DFT results

r²SCAN+rVV10 run on triclinic In8BeZn4CdPbSe20 (#1), silver interstitial (Ag_i) finished: binding energy of one added Ag atom = -0.01 eV, volume that one added Ag atom takes up = 33.8 Å³, change of the cell's net moment with one Ag atom added = 0.99 μB